Computed values

[rev-vdW-DF2] Al(CH2CHCH2)(CH3)2* dissociation into Al(CH3)2* and CH2CHCH2* on the Al/Ir-terminated IrAl(110) surface: Al-C distance in the transition state (breaking bond) = 3.01 Å, magnitude of the transition state's imaginary frequency (rigid slab) = 129 cm-1, net Bader charge on the adsorbate in the transition state = 0.30 e, zero-point correction to the forward barrier = -0.04 eV
[rev-vdW-DF2] Al–ligand bond cleavage in Al(CH3CH(CH2)CH3)2* yielding Al(CH3CH(CH2)CH3)* and CH3CH(CH2)CH3* on the Al/Ni-terminated NiAl(110) slab (remark: the saddle has no imaginary mode on a rigid slab): Al-C distance in the transition state (breaking bond) = 3.13 Å, net Bader charge on the adsorbate in the transition state = 0.18 e, zero-point correction to the forward barrier = -0.01 eV
[rev-vdW-DF2] Al(CH3)2Cl* dissociation to Al(CH3)Cl* + CH3* on Al3Ta(110)-Al (remark: the saddle has no imaginary mode on a rigid slab): Al-C distance in the transition state (breaking bond) = 3.65 Å, net Bader charge on the adsorbate in the transition state = -1.18 e, zero-point correction to the forward barrier = -0.04 eV
[rev-vdW-DF2] the reaction Al(CH3CH(CH2)CH3)I2* → AlI2* + CH3CH(CH2)CH3* on Al-terminated θ-CuAl2(001): Al-C distance in the transition state (breaking bond) = 2.52 Å, magnitude of the transition state's imaginary frequency (rigid slab) = 59 cm-1, net Bader charge on the adsorbate in the transition state = -0.69 e, zero-point correction to the forward barrier = -0.03 eV